Calculated properties

At the PBE0-D3(BJ)//ωB97X-D3(BJ) level, the gas-phase electron-impact dissociative ionization FSO3H + e⁻ → H⁺ + OSFO2 + 2e⁻ (parent molecule: fluorosulfonic acid) (remark: not checked against measurements) shows a thermochemical threshold energy at 0 K of 18.08 eV.
At the PBE0-D3(BJ)//ωB97X-D3(BJ) level, the SiH(SiH3)2⁺ + H + 2e⁻ channel in electron ionization of gaseous Si3H8 (remark: not checked against measurements) shows a thermochemical threshold energy at 0 K of 10.94 eV.
According to r²SCAN-D4//ωB97X-D3(BJ), the gas-phase ion-pair dissociation e⁻ + TaO2I → TaOI⁺ + O⁻ + e⁻ (remark: not checked against measurements) has a thermochemical threshold energy at 0 K of 13.27 eV.
According to PBE0-D3(BJ)//ωB97X-D3(BJ), the gas-phase ion-pair dissociation e⁻ + GeCl3(OSiH3) → GeCl2(OSiH3)⁺ + Cl⁻ + e⁻ (remark: not checked against measurements) has a thermochemical threshold energy at 0 K of 8.42 eV.